Calculated properties

clean tungsten (110) surface, reaction Mo(NMe2)4 → C8H23MoN4* + H* (by C-H scission; Mo(NMe2)4 = tetrakis(dimethylamido)molybdenum) at a full inhibitor layer of aniline (bound by aniline → C6H6N* + ½ H2; 2.7 per nm²), less one molecule per cell,, at a gas pressure of 10 Pa, in a 1.48 nm² simulation cell by transition-state theory on optB88-vdW//r2SCAN+rVV10 (remark: not checked against measurements; an unconfirmed saddle; assumes that the H is carried off; its electronic state is in doubt; with estimated vibrations) => log10 of the net rate per site in s⁻¹ at 150 °C, for this reaction in the absence of competing ones -1.7, log10 of the net rate per site in s⁻¹ at 250 °C, for this reaction in the absence of competing ones -2.6, log10 of the net rate per site in s⁻¹ at 350 °C, for this reaction in the absence of competing ones -3.1
bare Cu(111), reaction [C3H2N2]H* + Ru(EtCp)2 → [C3H2N2]Ru(EtCp)* + EtCpH (Ru(EtCp)2 = bis(ethylcyclopentadienyl)ruthenium) at a full inhibitor layer of imidazole (bound by imidazole → C3H3N2* + ½ H2; 6.1 per nm²), 1.48 nm² cell, gas at 10 Pa by transition-state theory on optB88-vdW//r2SCAN+rVV10 (remark: not checked against measurements; from a constrained structure, not a true saddle; the final products' energy is unknown; with estimated vibrations) => log10 of the net rate per site in s⁻¹ at 150 °C, for this reaction in the absence of competing ones -49.2, log10 of the net rate per site in s⁻¹ at 250 °C, for this reaction in the absence of competing ones -39.9, log10 of the net rate per site in s⁻¹ at 350 °C, for this reaction in the absence of competing ones -33.6
amorphous HfO2 with 6.7 OH/nm², reaction O-[C3H9Si]* + LaCp3 → O-La(C5H5)2* + [C3H9Si]C5H5 (LaCp3 = tris(cyclopentadienyl)lanthanum) at a full inhibitor layer of (dimethylamino)trimethylsilane (bound by SiMe3(NMe2) + H* → SiC3H9* + C2H7N; 2.5 per nm²), at a gas pressure of 10 Pa, in a 1.19 nm² simulation cell by transition-state theory on rev-vdW-DF2//r2SCAN+rVV10 (remark: not checked against measurements; one patch of a glass that a learned potential made; with estimated vibrations) => log10 of the net rate per site in s⁻¹ at 150 °C, for this reaction in the absence of competing ones -28.0, log10 of the net rate per site in s⁻¹ at 250 °C, for this reaction in the absence of competing ones -23.1, log10 of the net rate per site in s⁻¹ at 350 °C, for this reaction in the absence of competing ones -19.7
methylated amorphous SiO2 (a model of SiOCH), with 2.8 Si-CH3 and 1.4 OH per nm², carrying the product of O-H* + Mo(NMe2)4 → O-Mo(NMe2)3* + HNMe2, reaction Mo(NMe2)3* + H2 → MoH(NMe2)2* + HNMe2, at a gas pressure of 10 Pa, in a 1.45 nm² simulation cell by transition-state theory on rev-vdW-DF2//r2SCAN+rVV10 (remark: not checked against measurements; a bond of the adsorbed molecule is much longer than in the gas; a structure isn't fully relaxed; one patch of a glass that a learned potential made; the reference surface isn't in its lowest form; the reference surface relaxed to a lower form; the slab may have a lower form) => log10 of the net rate per site in s⁻¹ at 150 °C, for this reaction in the absence of competing ones -10.6, log10 of the net rate per site in s⁻¹ at 250 °C, for this reaction in the absence of competing ones -8.2, log10 of the net rate per site in s⁻¹ at 350 °C, for this reaction in the absence of competing ones -6.6, log10 of the net rate per site in s⁻¹ at 450 °C, for this reaction in the absence of competing ones -5.4
clean TiN(100), reaction Ru(tmm)(CO)3 → Ru(tmm)(CO)2* + CO* (Ru(tmm)(CO)3 = tricarbonyl(trimethylenemethane)ruthenium) at a full inhibitor layer of benzoic acid (bound by PhCOOH → C7H5O2* + ½ H2; 5.6 per nm²), at a gas pressure of 10 Pa, in a 1.78 nm² simulation cell by transition-state theory on optB88-vdW//r2SCAN+rVV10 (remark: not checked against measurements; a surface atom is drawn up, over an unknown barrier; from a constrained structure, not a true saddle; the final products' energy is unknown; with estimated vibrations) => log10 of the net rate per site in s⁻¹ at 150 °C, for this reaction in the absence of competing ones -79.4, log10 of the net rate per site in s⁻¹ at 250 °C, for this reaction in the absence of competing ones -64.7, log10 of the net rate per site in s⁻¹ at 350 °C, for this reaction in the absence of competing ones -54.7
bare Ru(0001), reaction Ru(tmm)(CO)3 → Ru(tmm)(CO)2* + CO* (Ru(tmm)(CO)3 = tricarbonyl(trimethylenemethane)ruthenium) at a full inhibitor layer of (3-aminopropyl)triethoxysilane (bound by APTES → SiC9H22NO3* + ½ H2; 1.3 per nm²), less one molecule per cell,, 1.57 nm² cell, gas at 10 Pa by transition-state theory on r2SCAN+rVV10 (remark: not checked against measurements; from a constrained structure, not a true saddle; with estimated vibrations) => log10 of the net rate per site in s⁻¹ at 150 °C, for this reaction in the absence of competing ones 4.2, log10 of the net rate per site in s⁻¹ at 250 °C, for this reaction in the absence of competing ones 4.2, log10 of the net rate per site in s⁻¹ at 350 °C, for this reaction in the absence of competing ones 4.1